[HSE06] SrSn(AsO4)2 (space group C2/m): computed band gap = 4.63 eV
[r²SCAN] Mg4Ag5Sn (space group P4/mmm): width of hyperbolic range = 0.00 eV, mean interband ε2 from 800 to 2500 nm = 50
[r²SCAN] YZrRu (space group P-62m, No. 189): formation energy = -0.34 eV per atom
[r²SCAN] Li3NpS4 (space group P2/c, No. 13): computed least direct gap = 0.64 eV, computed band gap with spin-orbit coupling = 0.52 eV